DD-RSH-CAM predicts that a rhodium-on-zinc substitution in ordered Mg0.5Zn0.5Se in P-4m2, No. 115 (chemically ordered alloy) has a nearest-neighbour Rh–Se distance, charge state -1 of 2.53 Å and an off-center displacement of Rh (charge state -1) of 0.33 Å. DD-PBE0 on HSE06 geometries predicts that the gold–chromium complex (Au_Si–Cr_i) in silicon-I (q = 0, S = 3/2, approximately C_3v symmetry) (remark: may be spin-contaminated; sensitive to the k-mesh) has a total spin population on the Au atoms of -0.16 electrons, a total spin population on the Cr atoms of 3.29 electrons and a total spin population on the Si atoms of -0.12 electrons. HSE06 on r²SCAN geometries gives an O atom (bonded to 3 In and 1 Zn at 2.01 to 2.21 Å) in amorphous In-Ga-Zn oxide (In:Ga:Zn = 3:1:1) (defect-free, quenched sample 5) (remark: such values missed their lab check; a learned potential made the glass) an electric quadrupole coupling constant C_Q of the O-17 nucleus of -1.71 MHz. DD-PBE0 on HSE06 geometries gives the lanthanum–tungsten complex (La_Hf–W_Hf) in monoclinic hafnium dioxide (charge -1, spin 1, about C1 symmetry, nucleus: Hf with 7 O at 2.04 to 2.24 Å, 3.49 Å from the atom with the most spin) (remark: hardly checked against measurements for such a metal; the isotropic part lacks core polarization) an A_iso(¹⁷⁷Hf) of 4.90 MHz and a ¹⁷⁷Hf anisotropic hyperfine parameter b (A∥ = a + 2b) of 0.23 MHz. HSE06 predicts that In on Al's site near the interface of Al2O3 on As-terminated In0.5Ga0.5As(001) (0.4 Å into amorphous Al2O3 from interface 1, the upper As-terminated In0.5Ga0.5As(001) face against Al2O3, site bonded to 4 O) (remark: one site in one model; a metastable level; includes a wider rearrangement of the stack; not converged with the cell's size; this method missed its lab check; includes rebonding) has a position of the vertical -1 → -2 level above the top of the valence band of In0.5Ga0.5As of 0.61 eV, a relaxation energy after the vertical transition from charge -1 to -2 of 0.48 eV, a position of the vertical -2 → -1 level above the top of the valence band of In0.5Ga0.5As of -0.22 eV, a relaxation energy after the vertical transition from charge -2 to -1 of 0.35 eV and a mass-weighted displacement ΔQ between charge states -1 and -2 of 5.4 amu^½ Å. ωB97M-V//r²SCAN+rVV10 gives the etch reaction FeF3(s) + 3 CH4(g) → Fe(CH3)3(g) + 3 HF(g) of solid FeF3 in R-3c (remark: only r2SCAN+rVV10 has a lab check's verdict) a net reaction energy per atom removed of 7.42 eV. HSE06 gives Pt on Al's site in MgAl2O4 spinel in Fd-3m (remark: this charge state isn't settled) a nearest-neighbour Pt–O distance, charge state -3 of 2.01 Å and an off-center displacement of Pt (charge state -3) of 1.07 Å. r²SCAN gives Mn substituting for Al at the coincidence interface of Al-terminated θ-CuAl2(001) with Ta-terminated WC-type TaN(0001) (one solute atom per 1.08 nm², matched at 3:15 surface cells, rotated by 15°, TaN strained by 0.1% and -3.7%) (remark: not checked against measurements; an idealized interface, with no sites tried inside the TaN; the fracture surfaces are metastable; the host has moments that may be an artifact; the conductor would break within itself first) an E_seg at the TaN fracture surface vs. a bulk CuAl2 substitutional site (negative = bound) of -0.09 eV. HSE06 on r²SCAN geometries gives an O atom (bonded to 3 In at 2.03 to 2.24 Å) in amorphous In-Ga-Zn oxide (In:Ga:Zn = 5:1:6) (defect-free, quenched sample 6) (remark: such values missed their lab check; a learned potential made the glass) an electric quadrupole coupling constant C_Q of the O-17 nucleus of 4.83 MHz. ωB97M-V/SMD//B3LYP-D4 predicts that NH2O⁻-induced splitting of Si(GeH3)3-GeH3 (SiGe model cluster) at its Si–Ge bond under aqueous conditions (3 additional explicit H₂O, etchant at 1 mol L⁻¹, associative reaction path) (remark: this method missed its lab check; ωB97M-V's barriers for Ge and SiGe are far above those from measured etch rates) has a gas-phase ΔEel part of the activation Gibbs energy at 25 °C of -39.3 kJ mol⁻¹, a continuum solvation term of the activation Gibbs energy ΔG‡ at 25 °C of 67.8 kJ mol⁻¹, a zero-point vibrational energy (ZPVE) contribution to the Gibbs energy of activation at 25 °C of -10.2 kJ mol⁻¹, a thermal enthalpy term ΔH‡_therm of the Gibbs energy of activation at 25 °C of 2.1 kJ mol⁻¹ and a contribution of the entropy of activation to ΔG‡ at 25 °C (−TΔS‡) of 50.4 kJ mol⁻¹. HSE06 on r²SCAN geometries predicts that a Zn atom (bonded to 4 O at 1.90 to 2.17 Å) in amorphous 1:2:1 indium-gallium-zinc oxide (no defects, quench #7) (remark: such values missed their lab check; a learned potential made the glass) has a nuclear quadrupole coupling constant C_Q of ⁶⁷Zn of 28.5 MHz. HSE06 on r²SCAN geometries gives an O atom (bonded to 1 In, 1 Ga and 2 Zn at 1.95 to 2.18 Å) in amorphous In-Ga-Zn oxide (In:Ga:Zn = 2:1:2) (defect-free, quenched sample 7) (remark: such values missed their lab check; a learned potential made the glass) an electric quadrupole coupling constant C_Q of the O-17 nucleus of 2.54 MHz.